r²SCAN+rVV10 gives a neutral palladium-on-arsenic antisite defect in CoPd5As (space group P4/mmm, #123) (calculated in a cell of 28 atoms) a density of states within about 0.4 eV of the Fermi level of 0.636 states/eV per atom, a net spin moment of the cell of 0.000 μB and a largest spin moment on one atom of 2.414 μB.
WC predicts that Nb8Pd (space group I4/mmm, #139) has a density of states within about 0.4 eV of the Fermi level of 0.952 states/eV per atom.
hybrid DFT (HSE06) predicts that covellite CuS has a density of states within about 0.4 eV of the Fermi level of 0.234 states/eV per atom.
WC gives Ti2Te3 (space group R-3) a density of states within about 0.4 eV of the Fermi level of 0.810 states/eV per atom.
optB86b-vdW gives the neutral strontium vacancy in SrAgCuGe2 (space group I-4m2, #119) (calculated in a cell of 25 atoms) a density of states within about 0.4 eV of the Fermi level of 0.405 states/eV per atom.
SOGGA gives Hf substituting for Nb (next to 12 Al) in Ti3Nb3Al10 (space group Cmmm) (1 in 6) a density of states within about 0.4 eV of the Fermi level of 0.552 states/eV per atom.
r²SCAN+SOC gives a neutral Ti-on-Nb antisite in HfTi2NbN4 (space group P4mm) (32-atom cell) a density of states within about 0.4 eV of the Fermi level of 0.411 states/eV per atom.
DFT (r2SCAN) predicts that Sr2ZnGa2 (space group C2/m) has a density of states within about 0.4 eV of the Fermi level of 0.567 states/eV per atom.